Computed values

Calculations on the band of the antisymmetric C-H stretch of CH3 bonded to N (the higher in wavenumber of 2 such; 2 modes per cell) at the reacting site after the step N-H* + Hf(NEtMe)4 → N-Hf(NEtMe)3* + HNEtMe on α-cristobalite SiO2(101) slab bearing 4.9 NH2 per square nanometer of surface (1.6 nm² cell) with r2SCAN+rVV10 (remark: such values missed their lab check in r2SCAN+rVV10; one of several forms of this termination; the product may have lower forms) yield an intensity-weighted centroid of the harmonic frequencies of 3062 cm-1, a fundamental frequency in the Morse oscillator model of 2928 cm-1 and a harmonic band position after H → D exchange of 2263 cm-1.
Calculations on the reaction O-H* + Hf(MeCp)2Me(OMe) → O-Hf(MeCp)2(OMe)* + CH4 (first ligand exchange) on monoclinic HfO2(-111) with hydroxyl coverages of 2.3 OH/nm² (terminal) and 2.3 OH/nm² (bridging) (1.31 nm² cell) with RPBE//r2SCAN+rVV10 (remark: not checked against measurements; other bonds change too) yield an energy change on going from the separated reactants to the separated products of -0.47 eV, an E_rxn with the gaseous product still adsorbed, relative to the separated reactants of -0.26 eV and a desorption energy of the volatile product of -0.22 eV.
With scalar-relativistic r2SCAN, we obtain for a free pair of neutral yttrium and lutetium atoms (lowest electronic state found) an energy of the second-lowest electron configuration found relative to the lowest at r = 1.5 Å of 0.66 eV, an energy of the second-lowest electron configuration found relative to the lowest at r = 1.6 Å of 0.45 eV, an energy of the second-lowest electron configuration found relative to the lowest at r = 1.8 Å of 0.02 eV, an energy of the second-lowest electron configuration found relative to the lowest at r = 2 Å of 0.05 eV, an energy of the second-lowest electron configuration found relative to the lowest at r = 2.2 Å of 0.02 eV and an energy of the second-lowest electron configuration found relative to the lowest at r = 2.4 Å of 0.13 eV.
With r2SCAN ΔSCF on r2SCAN+rVV10 geometries, we obtain for a C atom (in C10H24N3W; bonded to N and 3 C; one of 2 alike) of reacted W(NtBu)2(NMe2)2 (split into C10H24N3W (on Ru) and C2H6N (on Ru)) on bare Ru(0001) surface (coverage 0.63 per nm²) (remark: its lab check passed, but had no case like this; other products may be lower) a C 1s BE (vs. EF, one-point calibration to experiment) of 285.91 eV.
Calculations on Ru diffusion by exchange with a vacancy in tetragonal niobium nitride (Nb4N3) in I4/mmm (on Nb's site, paired with a vacancy of Nb) with optB86b-vdW on r2SCAN geometries (remark: the same calculation in r2SCAN missed its lab check) yield an extrinsic diffusion activation energy (fixed vacancy concentration) of 3.01 eV.
With harmonic transition-state theory on optB88-vdW//rev-vdW-DF2, we obtain for the reaction Al(CH3CH(CH2)CH3)(Cp)* → Al(Cp)* + CH3CH(CH2)CH3* on Al-terminated Al3Ti(110) (remark: the same calculation in rev-vdW-DF2 missed its lab check on barriers; no saddle, as the path falls straight to the products) a log10 of the forward rate constant in s⁻¹ at 200 °C of 12.0, a log10 of the forward rate constant in s⁻¹ at 300 °C of 12.1, a log10 of the forward rate constant in s⁻¹ at 400 °C of 12.2 and a base-10 logarithm of the per-site reverse rate constant in s⁻¹ at 300 °C and unit coverages of 11.8.
With ωB97M-V//ωB97X-D3(BJ), we obtain for the gas-phase dissociation Mo(CO)2(PF3)⁺ → Mo(CO)2⁺ + PF3 (remark: not checked against measurements; far from the other functionals) a dissociation energy at 0 K of 1.15 eV.
Calculations on polar orthorhombic (Pca21) Hf0.5Zr0.5O2 with Sr on 3.12% of the cation sites and compensating vacancies on 1.56% of the O sites (stress-free, one quasi-random Zr16Hf15SrO63 cell, single domain, axis 1 the long one and 3 along the polarization as counted from fluorite) with r2SCAN+rVV10 (remark: not checked against measurements) yield a piezoelectric modulus e33 of -1.49 C/m², a piezoelectric modulus e31 of -1.45 C/m², a piezoelectric modulus e32 of -1.73 C/m², a piezoelectric modulus e15 of -0.24 C/m² and a piezoelectric modulus e24 of 0.61 C/m².
With ωB97X-D3(BJ), we obtain for the gas-phase protolysis Rh(CH2CHCH2)3 + HN(CH3)2 → Rh(CH2CHCH2)2(N(CH3)2) + CH3CHCH2 an interatomic distance R(Rh-N) of the newly created bond in the first product of 1.98 Å, a Rh-N Mayer BO (bond formed, product 1) of 0.66, a Hirshfeld atomic charge of rhodium in product 1 of 0.40 e, a new H–C bond length in the second product of 1.10 Å and a Mayer bond index for the H-C bond formed in the second product of 0.96.
With r2SCAN on r2SCAN+rVV10 geometries, we obtain for 2H-WSe2 (P63/mmc) containing 2.0×10²¹ cm⁻³ substitutional As_Se defects (6.25% of Se sites) (bulk layered crystal, periodic array of neutral dopants, at the undoped r2SCAN+rVV10 lattice, no spin-orbit coupling) (remark: not checked against measurements) a calculated host bandgap before doping of 1.136 eV.
Calculations on an O vacancy near an interface of the HfO2/SiO2/Si(001) stack (0.3 Å into the Si from interface 1, the upper (001) face of Si against SiO2, total charge 0, reaction: Si-Si + HF → Si-F + H-Si) with HISS + transition-state theory with a kT/h prefactor (remark: one path at one site in one model; more than one step, with one saddle converged; not checked against measurements) yield a log10 kf (kf in s⁻¹, ZPE-corrected) at 125 °C of -3.3, a log10 kf (kf in s⁻¹, ZPE-corrected) at 400 °C of 3.6, a log10 of the reverse-reaction rate per second with zero-point vibrational energy correction, 125 °C of -10.0 and a log10 of the reverse-reaction rate per second with zero-point vibrational energy correction, 400 °C of -0.4.
With hybrid DFT (HSE06), we obtain for a Ge dangling bond (backed by two Si and one Ge) near the interface of SiO2 on relaxed Si0.25Ge0.75(001) (0.9 Å into the Si0.25Ge0.75 from interface 1, total charge +1, reaction: Ge-H + H on an anion → bare Ge + H2) (remark: one path at one site in one model; this method missed its lab check) a reverse reaction barrier of 0.48 eV.
Calculations on F on Se's site beside a vacancy of Se in the same plane in free-standing monolayer 2H-WSe2 with hybrid DFT (HSE06) (remark: the same atoms are lower as another defect; not checked against measurements) yield a binding energy Eb for neutral defects (isolated defects minus complex) of 0.15 eV.
Calculations on the recoil ejection of OH from the surface of hydroxylated α-Al2O3(0001), with 15.3 bridging OH per nm² (kick along the outward normal to the group OH as a whole, which has 2 O-Al bonds to the surface and whose O lies 0.86 Å below the highest atom, 1.37 nm² cell at 0 K, one trajectory after a recoil of 8.56 eV) with r2SCAN molecular dynamics (remark: the fragment may still share charge with the slab where its flight was stopped) yield a normal component of the OH kinetic energy after 49.03 fs of 2.61 eV and a normal component of the OH kinetic energy after 57.86 fs of 2.26 eV.
With PBE0-D3(BJ)/SMD//B3LYP-D4 with 12 explicit outer waters, we obtain for the aqueous half-reaction [Fe(NH3)4(H2O)2]³⁺ + e⁻ ⇌ [Fe(NH3)4(H2O)2]²⁺ (remark: the method's mean absolute error on like measurements is 0.19 V; a species may have a lower form) a standard half-cell reduction potential versus SHE of 0.89 V.
Calculations on the second transition state in the aqueous cleavage of the In-N bond of InCl2(H2O)-NH2 (a cluster model of InN) by HF (3 further explicit waters, etchant at 1 mol/L, a path on which the metal first binds the new group; at this point: In-N breaks) with B3LYP-D4/C-PCM yield an interatomic distance r(In-N) for the bond to the departing group of 3.038 Å and an abs(ν_imag) of 146 cm-1.
Calculations on La,W-codoped polar orthorhombic HfO2 (Pca2₁) with 12.5% La and 6.25% W on the cation sites (stress-free, one quasi-random Hf26La4W2O64 cell, single domain, axis 1 the long one and 3 along the polarization as counted from fluorite) with DFT (r2SCAN) (remark: not checked against measurements) yield a piezoelectric modulus e33 of -1.87 C/m², a piezoelectric modulus e31 of -2.87 C/m², a piezoelectric modulus e32 of -1.38 C/m², a piezoelectric modulus e15 of -0.40 C/m² and a piezoelectric modulus e24 of 0.31 C/m².
Calculations on a Zn atom (bonded to 5 O at 1.91 to 2.49 Å) in amorphous InGaZnO4 (cooled at 3 K/ps) (defect-free, quenched sample 5) with LAK on r2SCAN geometries (remark: such values missed their lab check; a learned potential made the glass) yield a C_Q (e²qQ/h) of ⁶⁷Zn of 24.8 MHz.
With r2SCAN + harmonic transition-state theory, we obtain for a regular O atom near the interface of amorphous Al2O3 on ZnO(11-20) (0.8 Å into the amorphous Al2O3 from interface 2, total charge +1, reaction: O-H → H on another O, sought towards the channel's middle) (remark: one path at one site in one model; only H's modes are counted; no tunnelling; not checked against measurements) a ratio of forward rate constants for H and D, kf(H)/kf(D), at 125 °C of 3.3 and a ratio of forward rate constants for H and D, kf(H)/kf(D), at 400 °C of 2.1.
Calculations on an In atom (neighbours O at 2.02, 2.06, 2.07 and 2.21 Å; nearest metal Zn at 3.22 Å; 4.46 Å from the defect) at an O vacancy (charge +1; the missing O was bonded to 1 In and 3 Zn; nearest metals In at 2.2 Å, Zn at 2.2 Å, Zn at 2.3 Å, Zn at 2.5 Å and Zn at 3.7 Å) in amorphous InGaZnO_x (In/Ga/Zn molar ratio 2/1/2) with HSE06 on r2SCAN geometries (remark: not checked against measurements; a learned potential made the glass; it may ionize in a larger cell; this method's Ga and In couplings were 30 to 70% too small in two measured radicals; the isotropic part lacks core polarization; this form is never the stable one in HSE06) yield an a_iso(¹¹⁵In) of 73.6 MHz, a ¹¹⁵In A-tensor principal value (smallest by absolute value) of 71.1 MHz, a ¹¹⁵In HFCC (intermediate-magnitude principal component) of 71.3 MHz and a largest-magnitude principal value of the ¹¹⁵In hyperfine tensor of 78.5 MHz.
Calculations on TiCpCl2 adsorbed on Si-terminated C49-TiSi2(021) (axes a < c < b) with r2SCAN+rVV10//rev-vdW-DF2 (remark: the same calculation in rev-vdW-DF2 missed its lab check; the surface itself rearranges) yield a formation energy referenced to solid Ti and gas-phase CH4, HCl and H2 of 0.57 eV.
Calculations on the gas-phase reaction RuO2 → RuO + O with optB88-vdW//PBE0-D3(BJ) (remark: not checked against measurements; spin-orbit coupling is treated only roughly) yield an enthalpy change for the reaction at 298 K of 590.6 kJ/mol.
With r2SCAN-D4//ωB97X-D3(BJ), we obtain for the gas-phase dissociative electron attachment e⁻ + SiMe(vinyl) → Si(vinyl)⁻ + CH3 (remark: not checked against measurements) a thermochemical threshold at 0 K of 1.57 eV.
Calculations on polar orthorhombic (Pca21) ZrO2 with Y on 3.12% of the cation sites and Nb on 3.12% of the cation sites (stress-free, one quasi-random Zr30YNbO64 cell, single domain, axis 1 the long one and 3 along the polarization as counted from fluorite) with DFT (r2SCAN) (remark: not checked against measurements) yield a piezoelectric modulus d33 of -1.9 pm/V, a piezoelectric modulus d31 of -4.6 pm/V, a piezoelectric modulus d32 of -2.9 pm/V, a piezoelectric modulus d15 of -4.0 pm/V, a piezoelectric modulus d24 of 9.1 pm/V and a d33,f piezo coefficient of a clamped thin film (c-axis direction) of -4.13 pm/V.
With LAK on r2SCAN geometries, we obtain for an O atom (bonded to 3 Ga; 3.19 Å from the defect) at interstitial H (charge -1; as H on metal; nearest metals Ga at 1.6 Å, Zn at 1.9 Å, Ga at 2.5 Å, Zn at 3.2 Å and Zn at 3.5 Å) in amorphous InGaZnO_x (In/Ga/Zn molar ratio 1/3/6) (remark: such values missed their lab check; a learned potential made the glass; usually not the lowest form at this charge) a ¹⁷O QCC (C_Q) of 4.95 MHz.
Calculations on the gas-phase reaction Al(OEt)3 → AlH(OEt)2 + MeCHO with r2SCAN-D4//PBE0-D3(BJ) (remark: not checked against measurements) yield a ΔH(298 K) of reaction of 189.6 kJ/mol.
With binary-encounter-Bethe (BEB) theory on Hartree-Fock orbitals with an ωB97M-V threshold, we obtain for gaseous [LiI]2 (name: lithium iodide dimer) (remark: not checked against measurements) a ⟨σ_ion v⟩ for Maxwellian electrons at kT_e = 2 eV of 1.1e-15 m³/s, a ⟨σ_ion v⟩ for Maxwellian electrons at kT_e = 3 eV of 7.2e-15 m³/s, a ⟨σ_ion v⟩ for Maxwellian electrons at kT_e = 5 eV of 3.7e-14 m³/s and a ⟨σ_ion v⟩ for Maxwellian electrons at kT_e = 10 eV of 1.5e-13 m³/s.
With DFT (r2SCAN), we obtain for an O vacancy with added H near the interface of amorphous SiO2 on amorphous InGaZnO4 (model 2) (3.4 Å into the amorphous InGaZnO4 from interface 2) (remark: one site in one model; one charge is only metastable; the glass itself may hold the carrier; the passivant doesn't stay bonded at the defect; includes a wider rearrangement of the stack; its depth differs with its charge; the same calculation in HSE06 missed its lab check) a defect level (+3/+2) above EV of a-InGaZnO4 of 1.57 eV.
With RPBE on rescaled rev-vdW-DF2 geometries, we obtain for Al/Sc-terminated Al3Sc(111) with one Al atom 2.5 Å below the surface replaced by Zn (remark: the same calculation in rev-vdW-DF2 missed its lab check on pure metals) a substitution energy of Zn for Al relative to bulk Zn and bulk Al of 0.24 eV and a seg. energy (ref. like site at depth 4.9 Å, negative favors this site) of 0.09 eV.
With CCSD(T)//PBE0-D3(BJ), we obtain for the gas-phase reaction Pt(MeCp)Me3 + H2 → PtHMe3 + MeCpH (remark: not checked against measurements; the saddle lies below the separated products; oxidative addition wasn't searched) an enthalpy of activation at 298 K (one step, relative to separated reactants) of 170.9 kJ/mol.
With B2GP-PLYP-D3(BJ)//ωB97X-D3(BJ), we obtain for the reaction LaBr2(NH2)(g) + e⁻ → LaBr2⁺(g) + NH2⁻(g) + e⁻ (remark: not checked against measurements) a thermochemical threshold at 0 K of 9.42 eV.
With HSE06-D3(BJ)//r2SCAN+rVV10, we obtain for the reaction N-H* + WCl5 → N-WCl4* + HCl at a full inhibitor layer of acetic acid (bound by AcOH + NH2* → C2H3O2* + NH3; 4.3 per nm²), less one molecule per cell, on amorphous Si3N4 with 4.3 NH2 and 4.3 NH per nm² (1.16 nm² cell) (remark: not checked against measurements; an unconfirmed saddle; its edge-sharing tetrahedra may be unusually reactive; one patch of a glass that a learned potential made; the slab has a lower form) an apparent activation energy relative to the separated reactants of 0.04 eV, an activation energy Ea referenced to the adsorbed state of 1.34 eV and a ΔETS = ETS(with inhibitor) − ETS(without inhibitor), best site on each surface of 1.81 eV.